With BEEF-vdW, we obtain for BaSrMg2Si2 [P4mm] (-3.6% uniaxial strain along [100]) an average volume per atom of 26.7 A^3/atom. Calculations on Ca8Co [Fm-3m] (-0.75% uniaxial strain along [110]) with HSE06 yield an average volume per atom of 38.8 A^3/atom. Calculations on MoZn₄Cd₂ [#139] with GGA-PBEsol yield an average volume per atom of 17.4 A^3/atom. Calculations on Pt₃Ir₂CuAl₆ [#65] with GGA-PBEsol yield an average volume per atom of 13.7 A^3/atom.